Computed values

atomic Cl adsorbed on Si-terminated CoSi2(111) precovered with 0.7 iPr-dad per nm², 1.49 nm² cell, iPr-dad: 1,4-diisopropyl-1,4-diazabutadiene / rev-vdW-DF2 / net Bader charge on the adsorbate -0.74 e / work function change on adsorption 0.17 eV / highest harmonic wavenumber of the adsorbate 290 cm-1
hexagonal rhenium (Re) (No. 194), K diffusion via vacancies, on Re's site, paired with a vacancy of Re / DFT-r2SCAN (remark: not checked against measurements) / migration barrier (in all three dimensions) 2.51 eV / top of the highest hop in which the guest moves (above the lowest guest-vacancy pair) 2.51 eV
fifth transition state in the aqueous cleavage of the Si-Ge bond of Si(OH)F2-GeH3 (a cluster model of SiGe) by HF2⁻, 3 further explicit waters, etchant at 1 mol/L, associative path; at this point: H transfer / B3LYP-D4/C-PCM / Si-Ge distance (bond to the leaving group) 5.207 Å / magnitude of the imaginary frequency 539 cm-1
amorphous SiO2 surface at a coverage of 4.1 OH per nm², C atom (in a molecule with no bond to the surface; bonded to 2 H and 2 C; one of 2 alike) of intact adsorbed BuOH, coverage 0.69 per nm² / r2SCAN ΔSCF on r2SCAN+rVV10 geometries (remark: not checked against measurements; one small patch, and a learned potential made the glass; the surface is metastable, as it has a lower form) / core-level C 1s binding-energy shift (relative to C bonded to 2 H and 2 C in gaseous BuOH, a mean over 2 such atoms) -0.73 eV / initial-state part of the C 1s shift (relative to C bonded to 2 H and 2 C in gaseous BuOH, a mean over 2 such atoms) 0.09 eV / final-state (screening) part of the C 1s shift (relative to C bonded to 2 H and 2 C in gaseous BuOH, a mean over 2 such atoms) -0.82 eV
a single W adatom on one layer of pseudomorphic Pd on Cu(100) / RPBE (remark: not checked against measurements; the search for paths was incomplete; a lower route may have been missed; the adatom is metastable, as it's lower once it enters or rearranges the surface; the adatom is partly embedded, or the surface buckles under it; probably depends on the cell's size; the added element's arrangement is assumed) / hopping diffusion barrier in the easiest direction 0.464 eV
Cl-substituted monolayer MoS2 (8.6 Cl per nm² on S sites), recoil ejection of MoCl from the surface, kick along the outward normal to the group MoCl as a whole with ligands that it shared with its neighbours, which has 3 Mo-S, 2 Mo-Cl and 2 Cl-Mo bonds to the surface and whose Mo lies 1.97 Å below the highest atom, 1.40 nm² cell at 0 K, one trajectory after a recoil of 12.84 eV, the departing fragment being the kicked atoms with any ligands that hung on them, less any that have broken away / r2SCAN molecular dynamics / greatest force pulling the departing fragment back 10.19 eV/Å / rise of the departing fragment at the greatest force 0.65 Å
magnesia (MgO), defect pair of N incorporated on the O sublattice and H at an interstitial site (N_O–H_i), charge -1, spin 1/2, about Cs symmetry, nucleus: Mg with 1 H at 1.85 Å, 1 N at 2.03 Å and 5 O at 2.09 to 2.26 Å, 1.85 Å from the atom with the most spin / DD-PBE0 on HSE06 geometries (remark: this charge is never the stable one) / quadrupole coupling eQVzz/h of ²⁵Mg -10.1 MHz / net spin on the atom (in its Voronoi cell) 0.000 electrons
cyclo[CCH2CH2CHCHCHCH2CH]* + O* → cyclo[CCH2CH2CCHCH2CHCH]* + OH* on Ir(100) / optB88-vdW//rev-vdW-DF2 (remark: the same calculation in rev-vdW-DF2 missed its lab check) / activation barrier from the separately adsorbed reactants 0.93 eV